Computed values

r2SCAN molecular dynamics predicts that a primary Mg recoil in magnesia (MgO) (Fm-3m, #225) (E_recoil = 74 eV, single run, T = 0 K, N = 184 atoms, CN = 6 (O), PKA direction [-1 -0.88 -0.23], 42° off the PKA→O bond vector, impact parameter b = 0.6 Å to Mg 2.9 Å ahead) has a t(E_pot,max) of 45.8 fs, a distance of the primary knock-on atom (PKA) from its initial position when the potential energy is highest of 3.38 angstrom, a minimum Mg–Mg distance reached in the cell of 1.12 angstrom, a minimum Mg–O pair separation r_min attained in the simulation box of 1.21 angstrom and a minimum O–O distance reached in the cell of 1.71 angstrom. r2SCAN+rVV10 gives the reaction O-BH2* + NH3 → O-BH(NH2)* + H2 (co-reactant's ligand exchange; following O-H* + BH3 → O-BH2* + H2; the grafted B is bonded to one O of the surface) on α-cristobalite SiO2(101) surface with 4.9 single silanol groups/nm² (1.63 nm² supercell) a vacuum-referenced highest occupied level of the reacted slab once any volatile product has desorbed of -7.55 eV, a slab LUMO energy relative to vacuum after the reaction step (any gaseous product removed) of -1.27 eV and a post-step minus pre-step surface dipole moment per cell (outward positive, any released gas excluded) of 0.30 e Å. HSE06 (relaxed in HSE06) + transition-state theory with r2SCAN prefactors predicts that interstitial Cl in amorphous In-Ga-Zn oxide (In:Ga:Zn = 10:1:1) (mean over sites) (remark: a learned potential made the glass; not checked against measurements; a lower hop is often missed; one hop doesn't show how mobile it is) has a log10 Γ for the lowest-barrier hop of Cl to another site, Γ in s⁻¹, q = -1, 100 °C of -12.0, a log10 Γ for the lowest-barrier hop of Cl to another site, Γ in s⁻¹, q = -1, 250 °C of -4.7 and a log10 Γ for the lowest-barrier hop of Cl to another site, Γ in s⁻¹, q = -1, 400 °C of -0.6. RPBE on r2SCAN geometries predicts that Be diffusion by exchange with a vacancy in Ni2Al3 (P-3m1, #164) (replacing aluminum, with an aluminum-site vacancy as its partner) (remark: the same calculation in r2SCAN missed its lab check; an upper bound) has an activation energy of diffusion at a fixed vacancy concentration of 0.99 eV. r²SCAN predicts that a V_O + NH complex near the a-HfO2/a-In2O3 interface (0.6 Å deep in a-In2O3, measured from interface 1) (remark: one site in one model; a metastable level in HSE06; the glass itself may hold the carrier; the passivant doesn't stay bonded at the defect; the defect moves or rebonds away from this site; includes a wider rearrangement of the stack; the same calculation in HSE06 missed its lab check) has a Fermi level above the amorphous In2O3 VBM at which charge states +5 and +4 have equal formation energy of 0.87 eV and a Fermi level above the amorphous In2O3 VBM at which charge states +4 and +3 have equal formation energy of 0.88 eV. HISS predicts that N on O's site next to a vacancy of Ga in β-Ga2O3 (C2/m) (on the Ga site with 4 O neighbours at a mean 1.84 Å and the O site with 3 Ga neighbours at a mean 1.87 Å, net spin 2 μB at charge 0 and 1 μB at charge -1) (remark: one charge is never the lowest (negative U)) has a mass-weighted displacement ΔQ between charge states 0 and -1 of 4.53 amu^½ Å and a peak atomic displacement for the 0/-1 charge-state pair of 0.41 angstrom. LAK on r2SCAN geometries predicts that an In atom (bonded to 5 O; 3.98 Å from the defect) at an O vacancy holding two H (charge 0; as two H on metals; the missing O was bonded to 1 In, 1 Ga and 1 Zn; nearest metals Ga at 1.7 Å, Zn at 2.1 Å, In at 2.2 Å, Zn at 3.4 Å and Ga at 3.5 Å) in amorphous indium gallium zinc oxide with an atomic ratio of In:Ga:Zn = 2:1:2 (remark: such values missed their lab check, which had only other elements; a learned potential made the glass) has a nuclear quadrupole interaction constant C_Q(¹¹⁵In) of 211 MHz. r²SCAN gives diffusion of the pair of substitutional P and a vacancy on Si sites along the (011) twin boundary in C54 TiSi2 (with a the shortest axis and c the longest) (remark: not checked against measurements) a migration barrier along [100] of 0.99 eV, a migration barrier along [01-1] of 1.09 eV, a lowest activation energy for migration along the boundary minus that in the bulk of 0.38 eV and a migration barrier in the easiest direction minus the bulk's, plus the segregation energy of -0.06 eV. transition-state theory on HSE06-D3(BJ)//r2SCAN+rVV10 with a ωB97M-V cluster correction gives the reaction O-H* + O-Sn(NMe2)3* → (O)2Sn(NMe2)2* + HNMe2 (later ligand exchange; following O-H* + Sn(NMe2)4 → O-Sn(NMe2)3* + HNMe2; the grafted Sn is bonded to one O of the surface) on OH- and H-passivated Si(100)-2×1 with one of each per dimer, lined up on opposite sides of the dimer row (1.18 nm² supercell) (remark: r2SCAN+rVV10 missed its lab check on barriers; may be largely strain) a base-10 logarithm of the rate constant in s⁻¹ for crossing the activation barrier at 100 °C of 7.8, a base-10 logarithm of the rate constant in s⁻¹ for crossing the activation barrier at 200 °C of 8.8, a base-10 logarithm of the rate constant in s⁻¹ for crossing the activation barrier at 300 °C of 9.4 and a base-10 logarithm of the rate constant in s⁻¹ for crossing the activation barrier at 400 °C of 9.8. r2SCAN+rVV10 predicts that Sr on the Mg site in ordered Mg0.5Zn0.5Se (P-4m2, #115) (alloy with ordered site occupancies) has a number of unpaired electrons in the +1 charge state of 1 and a number of unpaired electrons in the 0 charge state of 0.0. rev-vdW-DF2 predicts that bond cleavage in HCOOH* to yield HCOO* and H* on Rh(111) with an acetylacetonate adlayer of 1.9 ligands nm⁻² (1.57 nm² cell, acac: acetylacetonate) has an oxygen-hydrogen distance in the activated complex (bond being broken) of 1.47 angstrom, a ν‡ (magnitude of the imaginary frequency, fixed slab) of 686 cm-1, a net atomic Bader charges summed over the adsorbate in the transition state of -0.37 e and a ZPE(TS) − ZPE(reactant state) of -0.20 eV. r2SCAN+rVV10 on rev-vdW-DF2 geometries predicts that an ordered monolayer of the phosphonic acid C6H2F5O3P (R-PO(OH)2 → RPO3H* + ½ H2, R = pentafluorophenyl) on bare Ru(0001) surface (surface density 3.97 molecules per nm², 2 in each cell) (remark: this kind of calculation missed its lab check; such changes were mostly too negative) has a WF shift vs. uncoated substrate of -0.77 eV.